First-principles data

We ran transition-state theory on rev-vdW-DF2//r2SCAN+rVV10 on the reaction O-H* + hexyne → O-(hexyne·H)* (hexyne = 3-hexyne) on a-HfO2 (6.7 OH/nm²) (1.19 nm² supercell, gas pressure 10 Pa) (remark: this method missed its lab check on sticking probabilities; a lower path may exist; one patch of a glass that a learned potential made) and found that its Arrhenius activation energy Ea with the adsorbed state as initial state, T = 250 °C is 1.62 eV, its log10 of the first-order rate constant for reaction of the adsorbed species, in s⁻¹, at 250 °C is -4.8, its decadic logarithm of the reverse reaction rate constant, k in s⁻¹, at 250 °C is -12.4 and its base-10 logarithm of the reactive sticking coefficient, 250 °C is -15.3.
When the reaction [C2H3O2]* + WF6 → F* + [C2H3O2]WF5* at a full inhibitor layer of acetic acid (bound by AcOH → C2H3O2* + ½ H2; 5.6 per nm²), less one molecule per cell, on pristine (100) surface of TiN (1.78 nm² supercell, gas pressure 10 Pa) is calculated with transition-state theory on rev-vdW-DF2//r2SCAN+rVV10 (remark: not checked against measurements; from a constrained structure, not a true saddle; with estimated vibrations), the Arrhenius activation energy Ea with the adsorbed state as initial state, T = 400 °C is 1.96 eV, the log10 of the first-order rate constant for reaction of the adsorbed species, in s⁻¹, at 400 °C is -1.4 and the base-10 logarithm of the per-site forward rate in s⁻¹ at 400 °C, assuming no reverse reaction is -1.8.
When the reaction C5H14NSi* + NH3 → SiMe3(NMe2) + NH2* at a full inhibitor layer of (dimethylamino)trimethylsilane (bound by SiMe3(NMe2) → SiC5H14N* + ½ H2; 1.9 per nm²) on bare Ru(0001) (1.57 nm² cell, gas at 10 Pa) is calculated with transition-state theory on optB88-vdW//r2SCAN+rVV10 (remark: r2SCAN+rVV10 missed its lab check on layers' densities and losses), the Arrhenius activation energy Ea with the adsorbed state as initial state, T = 250 °C is 1.31 eV, the log10 of the first-order rate constant for reaction of the adsorbed species, in s⁻¹, at 250 °C is 0.8, the decadic logarithm of the reverse reaction rate constant, k in s⁻¹, at 250 °C is 1.3, the Arrhenius activation energy for product desorption into the gas phase at 250 °C is 0.90 eV, the log10 k_des (k_des in s⁻¹) for the gaseous product at 250 °C is 10.4 and the base-10 logarithm of the reactive sticking coefficient, 250 °C is -9.9.
We ran transition-state theory on ωB97M-V//r2SCAN+rVV10 on the reaction [C4H9O3P]H* + Hf(MeCp)2Me(OMe) → [C4H9O3P]Hf(MeCp)2(OMe)* + CH4 (Hf(MeCp)2Me(OMe) = methoxo(methyl)bis(methylcyclopentadienyl)hafnium) at a full inhibitor layer of butylphosphonic acid (bound by BuPO3H2 + OH* → PC4H10O3* + H2O; 3.4 per nm²), less one molecule per cell, on amorphous SiO2 with 4.1 OH per nm² (1.45 nm² cell, gas at 10 Pa) (remark: not checked against measurements; from a constrained structure, not a true saddle; one patch of a glass that a learned potential made; the slab has a lower form; the true top may be higher; with estimated vibrations) and found that its Arrhenius activation energy Ea with the adsorbed state as initial state, T = 250 °C is 0.48 eV, its log10 of the first-order rate constant for reaction of the adsorbed species, in s⁻¹, at 250 °C is 6.5, its decadic logarithm of the reverse reaction rate constant, k in s⁻¹, at 250 °C is -7.1 and its base-10 logarithm of the reactive sticking coefficient, 250 °C is -3.7.